| Compound | Space group | System | Method | Result |
|---|---|---|---|---|
| V2Pt3 | I4/mmm | neutral C interstitial, 25-atom cell | r2SCAN meta-GGA | density of states within about 0.4 eV of the Fermi level 0.743 states/eV per atom |
| Pd₂Se₃ | Cmcm, orthorhombic | 2D sheet, 1-layer slab | GW (G0W0@r2SCAN) | computed band gap 1.38 eV |